Computed values

| Compound | Symmetry | Case | Theory | E_form [eV] |
|---|---|---|---|---|
| MgZn3O4 | I4/mmm | neutral missing Zn atom (site 1 of 2), 40-atom cell, from the pure elements | DFT (r2SCAN) | 4.33 |